DFT results

- amorphous SiO2 with 4.1 OH per nm², band of the O-H stretch of OH bonded to Si (2 modes per cell), 1.5 nm² cell: rev-vdW-DF2 (remark: not checked against measurements; one small patch, and a learned potential made the glass) IIR per cell (E ⊥ surface) 61 km/mol
- (110)-oriented silicon with hydrogen surface termination outside the reaction site, band of the symmetric Si-H stretch of SiH2 bonded to Cl and Ge (one mode per cell) at the reacting site after the step SiH2Cl2(g) → SiH2Cl* + Cl* (at two bonded surface atoms (bare Ge and bare Ge)), 1.3 nm² surface cell: r2SCAN+rVV10 (remark: not checked against measurements; this method's intensities are noisy on Si and Ge, and weak ones by twofold or more; the product may have lower forms) IIR per cell (E ⊥ surface) 3.3 km/mol